First-principles data

1. Ga3AlP4 in P-43m, Y on Ga's site, an ordered alloy: DD-RSH-CAM only stable charge state 0.00 e
2. Se-site-doped 2H-MoSe2 (P63/mmc) with an atomic ratio Br/(Se + Br) of 2.08% (6.7×10²⁰ cm⁻³), layered bulk, periodic dopants (q = 0), undoped r2SCAN+rVV10 cell, w/o SOC: TASK on r2SCAN+rVV10 geometries (remark: not checked against measurements; its carriers are neither clearly free nor bound) ratio of doped to pristine conduction band velocity where E_F would lie with one electron per dopant, corrected for the array's zone folding 1.02, unfolded conduction-band spectral weight at the Fermi level expected for one electron per dopant 81 %, proportion of conduction-band wavefunction weight on Br sites at E_F assuming one electron per dopant 0.8 %, projection of the pristine host conduction band onto the atom the dopant replaces, at the Fermi energy assuming one electron per dopant 0.5 %
3. bare Ir(111) surface, ordered monolayer of the sulfonic acid C6H6O3S (R-SO3H → RSO3* + ½ H2, R = phenyl), packing density 4.49 molecules/nm², 2 per supercell: rev-vdW-DF2 (remark: this kind of calculation missed its lab check; such tilts were far too large) average tilt of the tails away from the perpendicular to the surface 0.5 degrees
4. Si(100)-(2×1), with one OH and one H on each dimer, and every OH on the same side of the row, I atom (bonded to Ti; one of 4 alike) of intact adsorbed TiI4, coverage 0.85 per nm²: HSE06 ΔSCF on r2SCAN+rVV10 geometries (remark: its lab check passed, but had no case like this; the surface is metastable, as it has a lower form; less sure, as electrons probably drifted into a level that the hole pulls down) binding energy E_b of the iodine 3d5/2 level with respect to the vacuum level of the surface without adsorbates (calibrated to one measured line) 624.24 eV
5. P21/c-phase Hf0.5Zr0.5O2 with 6.25% of the cation sites taken by La and 3.12% of the anion sites taken by H, zero stress, one Hf15Zr15La2O62H2 special quasirandom structure (SQS): HSE06 mean static dielectric constant at fixed strain 18.8, lowest principal static dielectric constant at constant strain 15.9, middle principal static relative permittivity at fixed strain 19.7, maximum principal value of the clamped static dielectric tensor (constant strain) 20.9
6. reaction I2* → 2 I* on Si-terminated MnP-type RhSi(011) (axes b < a < c) precovered with 8.8 Cl per nm², lateral cell area: 1.58 nm²: harmonic transition-state theory on r2SCAN+rVV10//rev-vdW-DF2 (remark: the same calculation in rev-vdW-DF2 missed its lab check on clean surfaces' barriers; the saddle has no imaginary mode on a rigid slab; any barrier to entering the layer is left out) base-10 logarithm of the reaction probability per incident gas molecule at 300 °C, if not blocked by the layer -2.8
7. CO on GaAs(110) where each outermost Ga holds one OH and each outermost As holds one H, molecular adsorbate, areal density 0.74 nm⁻²: r2SCAN+rVV10 (remark: not checked against measurements; the surface is metastable, as it has a lower form; at best metastable, as a reacted form is lower in r2SCAN+rVV10) E_ad (negative values indicate attraction to the surface) -0.19 eV
8. a Ga dangling bond (backed by three N) near the interface of SiO2 on the polar faces of GaN, 0.7 Å into the GaN from interface 1, the Ga face, (0001), of GaN against SiO2, total charge 0, reaction: Ga• + H2S → Ga-SH + H: r2SCAN+rVV10 (remark: one path at one site in one model; the released atom ends up bonded, not free; not checked against measurements) ΔE = E_final − E_initial 0.66 eV
9. monoclinic Ga2O3, Se-on-O substitution, 4-fold Ga-coordinated O site, mean distance 2.01 Å, total magnetic moment 0 μB for q = +6 and 1 μB for q = +5: DD-r2SCAN (remark: it has rearranged away from the named sites; one charge is never the lowest (negative U); an unsure charge correction; from an extrapolated curve; such barriers missed their lab check, and real ones can be far lower) classical thermal barrier for electron capture from the 1D configuration-coordinate model, starting charge state +6 0.38 eV, non-radiative electron-capture barrier by Marcus theory, starting from charge state +6 0.17 eV
10. (111)-oriented germanium in which every top surface atom carries one H atom, etch step (*Ge)SiI3 + H(g) → *Ge• + SiHI3(g) (H• breaking the last Si-Ge back bond, from the Si side), 1.25 nm² slab model: rev-vdW-DF2//r2SCAN+rVV10 (remark: not checked against measurements) pre-reaction adsorption energy (negative = favorable) -0.09 eV, reaction energy from separated reactants to separated products -0.95 eV, reaction energy from separated reactants to adsorbed products -1.42 eV, energy required to desorb the volatile reaction product 0.47 eV
11. one Re atom on free-standing monolayer 1H-MoS2 with Re in place of one Mo: RPBE on r2SCAN+rVV10 geometries (remark: not checked against measurements; assumes that the spin changes freely) penetration barrier through the sheet from the landing site 3.03 eV
12. Sr adatom on free-standing 1T-phase PtSe2 monolayer with a single Pt monovacancy: HSE06+rVV10 on r2SCAN+rVV10 geometries (remark: the same calculation in r2SCAN+rVV10 missed its lab check; the atom pulls one of the sheet's from its place) relative energy of the permeation transition state (reference: isolated atom) -3.49 eV, relative energy of the pass-through transition state (zero: adatom on pristine sheet) -0.82 eV
13. AlCo in Pm-3m, uniaxial tension along [111] superimposed on a constant hydrostatic pressure of 4 GPa, other stress components relaxed, stress and strain relative to the hydrostatic state: RPBE σ_true at 30% tensile strain 28.2 GPa, σ_true at 32.5% tensile strain 27.6 GPa
14. 4.9 HF nm⁻² on initially bare Si0.5Ge0.5(100) with p(2×2) buckled dimers, removal of one surface atom as SiF4(g), A = 1.23 nm² per surface cell: r2SCAN+rVV10 (remark: not checked against measurements; a rebuilt layer, which a real surface needn't reach; an upper bound; one random arrangement of the alloy) energy cost of removal at the easiest site found, with any ligands abstracted from the surface 1.85 eV
15. Ia-3 In2O3 with 9.5×10²⁰ P atoms/cm³ occupying 3.12% of the In positions, periodic supercell, dopant charge state q = 0, site next to 6 O, undoped r2SCAN cell parameters, site point group 2, SOC not included: LAK on r2SCAN geometries (remark: the same calculation in HSE06 missed its lab check) optical band gap widening of the undoped host with the same number of electrons in the rigid-band model 1.680 eV, optical mass m_opt of the unperturbed host bands filled to the same electron concentration 0.463 m_e, unscreened plasma energy of the undoped host in the rigid-band approximation at the same electron concentration 2.39 eV
16. wurtzite-type Al0.75Y0.25N(0001) capacitor with N-terminated ZrN(111) electrodes at zero bias, 8-cation-plane film, zigzag-chain ordered alloy, rock-salt ZrN electrodes strained in-plane to match the film, single domain, plane 1 at the interface that P points away from: r2SCAN+rVV10 (remark: not checked against measurements; an electrode reconstructed; an interface reacted) out-of-plane polar off-centering of cations relative to anions in cation plane 1 0.29 angstrom, out-of-plane polar off-centering of cations relative to anions in cation plane 2 0.53 angstrom, out-of-plane polar off-centering of cations relative to anions in cation plane 3 0.55 angstrom, out-of-plane polar off-centering of cations relative to anions in cation plane 4 0.55 angstrom, out-of-plane polar off-centering of cations relative to anions in cation plane 5 0.55 angstrom, out-of-plane polar off-centering of cations relative to anions in cation plane 6 0.56 angstrom